Calculated properties

[r2SCAN] IrGe (Pnma, no. 62), (010) surface, 7.1 Å thick film: theoretical VBM–CBM gap = 0.00 eV [expt.: bulk IrGe (B13, MnP type, Pnma): band gap = 0 eV (a metal, no gap)]